Si, iron–aluminum complex (Feᵢ–Al_{Si}), total spin moment of 4 μB in the +1 charge state and 3 μB in the 0 charge state by hybrid DFT (HSE06) (remark: such energies were too low in their lab check) -> vertical emission energy if radiative (electron capture at charge +1) 0.86 eV, vertical photoionization energy (electron release from charge 0) 1.06 eV, vertical emission energy if radiative (hole capture at charge 0) 0.08 eV, vertical photoionization energy (hole release from charge +1) 0.28 eV
4H-SiC [P63mc], C on Si's site next to a vacancy of Si, on the hexagonal site of Si and the quasi-cubic site of Si, net spin 2 μB at charge 0 and 3 μB at charge -1, in a metastable form at charge 0 by DD-r2SCAN (remark: may be a broken-symmetry spin state; the spin is unsure; such values missed their lab check) -> vertical emission energy if radiative (electron capture at charge 0) 1.75 eV, vertical photoionization energy (electron release from charge -1) 2.24 eV, vertical emission energy if radiative (hole capture at charge -1) 1.27 eV, vertical photoionization energy (hole release from charge 0) 1.75 eV
monoclinic HfO₂, titanium–magnesium complex (Ti_{Hf}–Mg_{Hf}), total spin moment of 1 μB in the -1 charge state and 0 μB in the -2 charge state by HISS (remark: one charge is never the lowest (negative U); the host also self-traps holes; such values missed their lab check) -> vertical emission energy if radiative (hole capture at charge -2) 0.15 eV, vertical photoionization energy (hole release from charge -1) 3.18 eV
HfZrO4 [Pc], Ta on Hf's site next to interstitial H, net spin 1 μB at charge +1 and 0 μB at charge 0, in a metastable form at charge +1 by DFT (r2SCAN) (remark: one charge is never the lowest (negative U); the host also self-traps holes; such energies were too low in their lab check) -> vertical emission energy if radiative (hole capture at charge 0) 0.11 eV